When AgCo (P6_3/mmc) is calculated with DFT-PBE (remark: doubtful: it includes the strain energy of another functional's geometry), the formation energy is 0.46 eV per atom.